Calculations on In₂ZnSc (Cmcm, no. 63) with r²SCAN yield a resistivity × MFP, worst axis of 19.9 ×10⁻¹⁶ Ω m².
Calculations on Al₂La₃Ba (Pmc2₁, no. 26) with r²SCAN yield a resistivity × MFP, worst axis of 47.6 ×10⁻¹⁶ Ω m².